Calculations on Zr3O (P6322) with r2SCAN yield a phonon-limited resistivity at 300 K of 110.0 μΩ cm.
With PBEsol + SOC, we obtain for Au4PdLa (P-6m2) a phonon-limited resistivity at 300 K of 29.0 μΩ cm.
Calculations on Ga3Co4Mn (Pmmm) with PBEsol yield a phonon-limited resistivity at 300 K of 19.0 μΩ cm.
Calculations on CoTa2 (I4/mcm) with r2SCAN yield a phonon-limited resistivity at 300 K of 48.0 μΩ cm.